Ag<sub>2</sub>Cu<sub>3</sub>Al<sub>5</sub> in C2/m, #12; DFT (PBEsol); average DOS within approximately ±0.2 eV of the Fermi level 0.216 states/eV per atom
HfNi<sub>3</sub> in P6<sub>3</sub>/mmc, #194, (0001)-oriented surface, 8.6 Å film; DFT (PBE) (remark: doubtful); average DOS within approximately ±0.2 eV of the Fermi level 0.591 states/eV per atom
Mn<sub>3</sub>Sn in P6<sub>3</sub>/mmc, #194, (0001)-oriented surface, 8.5 Å film; DFT (PBEsol); average DOS within approximately ±0.2 eV of the Fermi level 1.127 states/eV per atom; spin polarization P close to the Fermi level -5.09 %; largest local spin magnetic moment μ<sub>spin</sub> 2.700 μ_B
NaGa<sub>4</sub> in I4/mmm, #139, (100)-oriented surface, 4.2 Å film; DFT (r2SCAN) (remark: doubtful); average DOS within approximately ±0.2 eV of the Fermi level 0.267 states/eV per atom
Pd in Fm-3m, #225, (111)-oriented surface, 15.7 Å film; DFT (PBEsol); average DOS within approximately ±0.2 eV of the Fermi level 2.161 states/eV per atom
tetra-auricupride (AuCu), (110)-oriented surface, 6.0 Å film; RPBE (remark: doubtful); average DOS within approximately ±0.2 eV of the Fermi level 0.319 states/eV per atom
Ga in Cmce, #64, (010)-oriented surface, 11.5 Å film; DFT (LDA) (remark: doubtful); average DOS within approximately ±0.2 eV of the Fermi level 0.550 states/eV per atom
MnP-type NiSi in Pnma, (001) surface, 13.8 Å film; revPBE; average DOS within approximately ±0.2 eV of the Fermi level 0.399 states/eV per atom
Si<sub>5</sub>C in I-4m2, #119; DFT (LDA); average DOS within approximately ±0.2 eV of the Fermi level 0.061 states/eV per atom
ZrNb<sub>2</sub>CN<sub>2</sub> in Immm, #71; r2SCAN+rVV10; average DOS within approximately ±0.2 eV of the Fermi level 0.325 states/eV per atom
SrAg<sub>2</sub>Si<sub>2</sub> in I4/mmm, #139, (100)-oriented surface, 4.4 Å film; vdW-DF-C09 (remark: doubtful); average DOS within approximately ±0.2 eV of the Fermi level 0.713 states/eV per atom
TiWRh2 in P4/mmm, (110) surface, 7.9 Å film; DFT (PBE); average DOS within approximately ±0.2 eV of the Fermi level 1.041 states/eV per atom
L11 NiCu, (10-10)-oriented surface, 3.6 Å film; DFT (PBE); average DOS within approximately ±0.2 eV of the Fermi level 1.277 states/eV per atom; spin polarization P close to the Fermi level -69.50 %; largest local spin magnetic moment μ<sub>spin</sub> 0.659 μ_B
orthorhombic MoGe<sub>2</sub>, (010)-oriented surface, 3.5 Å film; DFT (PBE); average DOS within approximately ±0.2 eV of the Fermi level 0.696 states/eV per atom
Cr in Im-3m, (001) surface, 9.9 Å film; DFT (PBEsol) (remark: doubtful); average DOS within approximately ±0.2 eV of the Fermi level 1.241 states/eV per atom
Hf<sub>2</sub>Au in I4/mmm, #139, (110)-oriented surface, 6.8 Å film; WC; average DOS within approximately ±0.2 eV of the Fermi level 1.502 states/eV per atom
FeB<sub>4</sub>, (010) thin film, about 8 Å thick; DFT (PBEsol) (remark: doubtful); average DOS within approximately ±0.2 eV of the Fermi level 0.369 states/eV per atom
TiTaAl4 in Amm2, (010) surface, 3.9 Å film; optB88-vdW; average DOS within approximately ±0.2 eV of the Fermi level 0.660 states/eV per atom
ZrTiN2 in C2/m, (100) surface, 20.0 Å film; DFT (PBE); average DOS within approximately ±0.2 eV of the Fermi level 0.399 states/eV per atom
Pd<sub>2</sub>Ni<sub>3</sub> in C2/m, #12; DFT (PBEsol); average DOS within approximately ±0.2 eV of the Fermi level 1.686 states/eV per atom; spin polarization P close to the Fermi level -81.38 %; largest local spin magnetic moment μ<sub>spin</sub> 0.771 μ_B
PtNiSi<sub>2</sub> in Pmn2<sub>1</sub>, #31, (010)-oriented surface, 16.2 Å film; PW91; average DOS within approximately ±0.2 eV of the Fermi level 0.412 states/eV per atom
Ge3C in P3m1; DFT (r2SCAN); average DOS within approximately ±0.2 eV of the Fermi level 0.165 states/eV per atom; Fermi-surface average of v<sub>F</sub> 4.722 10⁵ m/s
2H-TaS2 in P63/mmc, sheet, 4 layers; DFT (PBE); average DOS within approximately ±0.2 eV of the Fermi level 0.735 states/eV per atom
Hf<sub>2</sub>TiMoC<sub>4</sub> in C2/m, #12, (010)-oriented surface, 4.7 Å film; DFT (PBE); average DOS within approximately ±0.2 eV of the Fermi level 0.519 states/eV per atom
ZrTiCS in R3m, #160, (11-20)-oriented surface, 8.4 Å film; DFT (PBE); average DOS within approximately ±0.2 eV of the Fermi level 0.536 states/eV per atom
TiCu, (001) thin film, about 12 Å thick; PW91; average DOS within approximately ±0.2 eV of the Fermi level 1.150 states/eV per atom
Ni<sub>2</sub>P<sub>2</sub>As<sub>3</sub>F<sub>3</sub> in Cm, #8, 2D slab, 1 layer; DFT (LDA) (remark: doubtful); average DOS within approximately ±0.2 eV of the Fermi level 0.222 states/eV per atom
ZrGe, (10-10) thin film, about 10 Å thick, with Al for the outermost Ge; rev-vdW-DF2 (remark: doubtful); average DOS within approximately ±0.2 eV of the Fermi level 0.767 states/eV per atom
LaMn<sub>2</sub>Si<sub>2</sub> in I4/mmm, #139, (101)-oriented surface, 7.4 Å film; BLYP; average DOS within approximately ±0.2 eV of the Fermi level 0.898 states/eV per atom; spin polarization P close to the Fermi level -7.84 %; largest local spin magnetic moment μ<sub>spin</sub> 2.522 μ_B
TaNbC2 in P4/mmm, (110) surface, 6.6 Å film; DFT (r2SCAN) (remark: doubtful); average DOS within approximately ±0.2 eV of the Fermi level 0.370 states/eV per atom
ZrTaC<sub>2</sub> in R-3m, #166, (10-10)-oriented surface, 4.6 Å film; DFT (PBEsol); average DOS within approximately ±0.2 eV of the Fermi level 0.633 states/eV per atom
Ni3Sn in Pmmn, (100) surface, 8.5 Å film; DFT (PBE) (remark: doubtful); average DOS within approximately ±0.2 eV of the Fermi level 1.030 states/eV per atom